First-principles data

compound & case & method & remark & upper edge of the ALD window within the scanned range of 50 to 400 °C [°C] \\
\hline
thermal atomic layer deposition of rhodium from [Rh(C$_{2}$H$_{4}$)$_{2}$(acac)] and H$_{2}$ on the Rh(111) surface & doses: 10 Pa for 2 s then 100 Pa for 10 s, with 5 s purges, acac: acetylacetonate & a mean-field microkinetic model on optB88-vdW//rev-vdW-DF2 (worse than guessing on published processes) & this model missed its lab check; the model has no sink for the precursor's carbon, so any that stays limits growth; no sign that the precursor is stable & 400 \\
Cp2Ru + O$_{3}$ thermal ALD of Ru on an Ru(10$\bar{1}$5) substrate & doses: 10 Pa for 2 s then 100 Pa for 10 s, with 5 s purges & a mean-field microkinetic model on rev-vdW-DF2 (worse than guessing on published processes) & this model missed its lab check; every site acts as a step edge in the model; the precursor already loosens a ligand as it lands; the model has no sink for the precursor's carbon, so any that stays limits growth; no sign that the precursor is stable; saturation is unsure, as dense layers rebuild the surface; rests on which adsorbates are assumed to crowd each other; the precursor may go on decomposing, so the real window may end far lower; the film may be impure & 400 \\
Ir thermal ALD (CpIr(C2H4)2/purge/O$_{2}$/purge) on Ir(111) & doses: 10 Pa for 2 s then 100 Pa for 10 s, with 5 s purges & a mean-field microkinetic model on r2SCAN+rVV10//rev-vdW-DF2 (worse than guessing on published processes) & this model missed its lab check; the model has no sink for the precursor's carbon, so any that stays limits growth; no sign that the precursor is stable & 400 \\